Simulation summary

Pt3Bi4Te2 in P21 was studied in PBEsol, where its calculated density equals 12.45 g/cm3, its energy above the convex hull of competing phases equals 2 meV per atom and its N(EF) equals 0.47 per eV per atom.

hexagonal Mn3Sn in P63/mmc was studied in r2SCAN, where its E_f equals -0.04 eV per atom.

SrMg4Pd in Pmma was studied in r2SCAN, where its calculated density equals 3.23 g/cm3, its energy above the convex hull of competing phases equals 3 meV per atom, its cohesion energy equals 2.44 eV per atom and its N(EF) equals 0.52 per eV per atom.

Within r2SCAN, a (10-10)-oriented D019 WCo3 surface is found to have a vacuum work function of 4.73 eV.

Within r2SCAN, KCu3O4 in Cmmm is found to have a cell volume per atom of 14.6 A^3/atom.

Er3InS6 in Cmc21 was studied in HSE06 (remark: 4f levels left out), where its computed VBM–CBM gap equals 2.97 eV.

Within r2SCAN, a (001)-oriented LiCuP surface in P4/nmm is found to have a surface formation energy of 0.50 J/m².

a (21-31)-oriented Cs4BaI6 surface in R-3c was studied in r2SCAN, where its surface formation energy equals 0.14 J/m².

a (01-12)-oriented ScSnO2 surface in R-3m was studied in r2SCAN+rVV10, where its surface formation energy equals 1.00 J/m².

In experiments on Mg2SiO4 (Pnma), the formation enthalpy is -2170 kJ/mol (forsterite, 298 K, HF solution calorimetry). forsterite (Mg2SiO4) in Pnma was studied in r2SCAN+U, where its E_f equals -3.16 eV per atom.

Within HSE06, Cd2SiO4 in Pnma is found to have a computed VBM–CBM gap of 3.42 eV.

Sr2Zr7O16 in R-3 was studied in HSEsol, where its E_f equals -3.63 eV per atom.